First-principles data

BaCuBSe3 (C2/m), (100) surface, 15.4 Å film by DFT (PBEsol) (remark: doubtful: the cells may differ in a second way, such as a distortion that only some of them made, so their differences needn't come from the stated change) -> EA 3.38 eV
Sn3S4Se2 (C2/m, monoclinic), two-dimensional crystal, thickness of 2 layers by rev-vdW-DF2 -> EA 5.50 eV
GaAlSe3, substitutional Sn on the Ga site in a sheet, substitution level 1/6 by rev-vdW-DF2 -> EA 5.52 eV
Hf2SnS5Se, sheet by hybrid DFT (HSE06) -> EA 5.27 eV
BaCuBi (I41md), (110) surface, 5.0 Å film by DFT (LDA) -> EA 2.98 eV
SrZn2F6 (P-31m, trigonal), (11-20) surface plane, 5.3 Å thick layer by DFT (r2SCAN) -> EA 2.85 eV
SrAgTeF (P4/nmm, tetragonal), (100) surface plane, 4.3 Å thick layer by hybrid DFT (HSE06) -> EA 2.79 eV
AlVO4 (C2/m), (001) surface, 18.1 Å film by DFT (PBEsol) -> EA 4.93 eV
MgAg2SiS4 (I-42m), (100) surface, 5.5 Å film by r²SCAN+D3(BJ) -> EA 3.20 eV
K2SCl6 (C2/m), (001) surface, 11.1 Å film by hybrid DFT (HSE06) -> EA 3.66 eV
SnGeSSe3 (Cm), sheet, 2 layers by vdW-DF2 (remark: doubtful) -> EA 5.84 eV
GeAsSe (C2/m, monoclinic), two-dimensional crystal, thickness of 5 layers by HSE06+D3 -> EA 4.05 eV
GdPdSb, (10-10) thin film, ~8 Å thick, outermost Pd replaced by Ni by HSE03 (remark: doubtful) -> EA 4.30 eV
RbKSb2S4 (C2, monoclinic), (100) surface plane, 11.4 Å thick layer by AM05 -> EA 2.76 eV
MnPt2Se6 (C2/m), sheet, 2 layers by rVV10 -> EA 4.99 eV
RbK2SnSb3 (Cm, monoclinic), (010) surface plane, 6.5 Å thick layer by HISS+SOC -> EA 3.09 eV
Cd4Se3Te (R3m, rhombohedral), (11-20) surface plane, 4.4 Å thick layer by hybrid DFT (HSE06) -> EA 3.43 eV
Mg2AgInS4 (Cm, monoclinic), (010) surface plane, 10.1 Å thick layer by hybrid DFT (HSE06) -> EA 3.89 eV
GaAlSSe2 (Cc, monoclinic), (010) surface plane, 5.7 Å thick layer by hybrid DFT (HSE06) -> EA 3.86 eV
Sr3CaS4 (P4/mmm, tetragonal), (110) surface plane, 8.8 Å thick layer by hybrid DFT (HSE06) -> EA 1.59 eV
BaCeN2 (P6_3/mmc, hexagonal), (11-20) surface plane, 7.3 Å thick layer by DFT (PBEsol) -> EA 1.19 eV
Gd2Si2O7 (P21/c), (010) surface, 11.0 Å film by DFT (PBEsol) -> EA 3.25 eV
SrAsH (P21/m), (110) surface, 9.5 Å film by hybrid DFT (HSE06) -> EA 2.38 eV
barium chromate (BaCrO4) (Cmcm, orthorhombic), (001) surface plane, 7.9 Å thick layer by DFT (r2SCAN) -> EA 4.31 eV
AgH3NBr (P2_1/m, monoclinic), (010) surface plane, 11.8 Å thick layer by vdW-DF2 -> EA 3.35 eV
CoAlCl6, sheet by DFT (LDA) -> EA 5.76 eV
zinc silicate (Zn2SiO4) (I-42m, tetragonal), (101) surface plane, 4.0 Å thick layer by SCAN -> EA 3.94 eV
Mg2Cd3Se2Te3 (Cm), (010) surface, 6.7 Å film by hybrid DFT (HSE06) -> EA 3.37 eV
In5AlAs6 (P31m, trigonal), (10-10) surface plane, 12.7 Å thick layer by DFT (LDA) -> EA 4.44 eV
SrTeF6 (C2/m, monoclinic), (010) surface plane, 9.5 Å thick layer by HISS+SOC -> EA 2.77 eV
ScAlN2, (001) thin film, approximately 8 Å thick, {100} in cubic notation, with indium replacing the outermost scandium by optB86b-vdW -> EA 2.69 eV
Hf2SnSSe5 (Cm, monoclinic), two-dimensional crystal, layer number N = 1 by HSE06+D3 -> EA 5.48 eV